Computed values

Q: What does r2SCAN+rVV10 give for ZrO2:Pr (Pca2₁, 6.25% cation-site substitution, 1.56% of O sites vacant for charge balance) (stress-free cell, one SQS of composition Zr30Pr2O63, uniform +P to -P reversal, polar ↔ spacer layers) (remark: not checked against measurements)?
A: The ferroelectric switching barrier is 35.3 meV per formula unit, the end-point energy difference of the switching path (final minus initial) at fixed dopant arrangement is 23.7 meV per formula unit and the spontaneous polarization Ps (half the switched charge along c) is 46.1 μC/cm².

Q: What does DFT (PBEsol) give for HfO2:La (Pca2₁, 6.25% cation-site substitution, 1.56% of O sites vacant for charge balance) ((001) thin film, -3% epitaxial strain, one Hf30La2O63 SQS supercell, lowest unconstrained path found for ferroelectric switching of 32 f.u.) (remark: not checked against measurements; the path passes a structure below both polar states)?
A: The ferroelectric switching barrier is 25.8 meV per formula unit.

Task: estimate the r2SCAN meta-GGA result for HfO2:Gd (Pca2₁, 6.25% cation-site substitution, 1.56% of O sites vacant for charge balance) (ε = +1% (biaxial), (001) film, Hf30Gd2O63 SQS supercell, uniform P reversal, spacer and polar layers trading places) (remark: not checked against measurements).
Answer: ferroelectric switching barrier 26.4 meV per formula unit, end-point energy difference of the switching path (final minus initial) at fixed dopant arrangement 14.5 meV per formula unit and spontaneous polarization Ps (half the switched charge along c) 42.9 μC/cm²

Q: What does r2SCAN+rVV10 give for wurtzite-type ZnO with lithium substituted on 4.17% and scandium on 4.17% of the cation sites (σ = 0, Zn44Li2Sc2O48 SQS (one configuration), homogeneous P reversal, wurtzite → h-BN-like → inverted wurtzite) (remark: not checked against measurements)?
A: The ferroelectric switching barrier is 80.0 meV per formula unit, the end-point energy difference of the switching path (final minus initial) at fixed dopant arrangement is -0.3 meV per formula unit and the spontaneous polarization Ps (half the switched charge along c) is 83.8 μC/cm².

Q: What does HSE06 on r2SCAN+rVV10 geometries give for polar orthorhombic (Pca21) HfO2 with Y on 6.25% of the cation sites and compensating vacancies on 1.56% of the O sites ((111) film at -2% biaxial strain, one quasi-random Hf30Y2O63 cell, uniform polarization reversal through the tetragonal structure) (remark: not checked against measurements)?
A: The ferroelectric switching barrier is 45.5 meV per formula unit.

Q: What does DFT-LDA give for wurtzite-type AlN with calcium substituted on 25% and tin on 25% of the cation sites (σ = 0, Al24Ca12Sn12N48 SQS (one configuration), homogeneous P reversal, wurtzite → h-BN-like → inverted wurtzite) (remark: not checked against measurements)?
A: The ferroelectric switching barrier is 169.7 meV per formula unit, the end-point energy difference of the switching path (final minus initial) at fixed dopant arrangement is -3.2 meV per formula unit and the spontaneous polarization Ps (half the switched charge along c) is 110.9 μC/cm².

Task: estimate the DFT-LDA result for polar orthorhombic (Pca21) HfO2 with Eu on 6.25% of the cation sites and compensating vacancies on 1.56% of the O sites (stress-free, one quasi-random Hf30Eu2O63 cell, uniform polarization reversal through the tetragonal structure) (remark: not checked against measurements; the tetragonal structure is distorted).
Answer: ferroelectric switching barrier 63.3 meV per formula unit, end-point energy difference of the switching path (final minus initial) at fixed dopant arrangement 23.7 meV per formula unit and spontaneous polarization Ps (half the switched charge along c) 51.4 μC/cm²

Task: estimate the HSE06 on r2SCAN+rVV10 geometries result for ZrO2 (polar orthorhombic, No. 29) doped with Y on 6.25% of cation sites and H on 3.12% of anion sites (stress-free, single Zr30Y2O62H2 special quasirandom structure, collective polarization reversal through the Pbcm intermediate with oxygen crossing the cation planes) (remark: not checked against measurements).
Answer: ferroelectric switching barrier 157.7 meV per formula unit

Q: What does DFT (PBEsol) give for wurtzite AlN with Si on 4.17% of the cation sites and C on 4.17% of the anion sites (stress-free, one quasi-random Al46Si2C2N46 cell, lowest unconstrained path found for polarization reversal in 48 formula units) (remark: not checked against measurements)?
A: The ferroelectric switching barrier is 89.1 meV per formula unit.

Task: estimate the r2SCAN meta-GGA result for wurtzite ZnO:Sc with 8.33% cation-site substitution and 4.17% of cation sites vacant for charge compensation (fully relaxed, one Zn42Sc4O48 SQS, lowest unconstrained polarization switching pathway found for 48 f.u.) (remark: not checked against measurements).
Answer: ferroelectric switching barrier 39.9 meV per formula unit

Task: estimate the DFT (PBEsol) result for Pca2₁ HfO2 with Y on 9.38% and V on 9.38% of the cation sites (stress-free cell, one SQS of composition Hf26Y3V3O64, uniform +P to -P reversal, polar ↔ spacer layers) (remark: not checked against measurements; another path to the same state is lower).
Answer: ferroelectric switching barrier 50.4 meV per formula unit

Task: estimate the r2SCAN meta-GGA result for Pca2₁ Hf0.5Zr0.5O2 with 6.25% Sn on the cation sites (ε = -2% (biaxial), (001) film, Hf15Zr15Sn2O64 SQS supercell, uniform P reversal, spacer and polar layers trading places) (remark: not checked against measurements).
Answer: ferroelectric switching barrier 66.1 meV per formula unit, end-point energy difference of the switching path (final minus initial) at fixed dopant arrangement 0.1 meV per formula unit and spontaneous polarization Ps (half the switched charge along c) 57.5 μC/cm²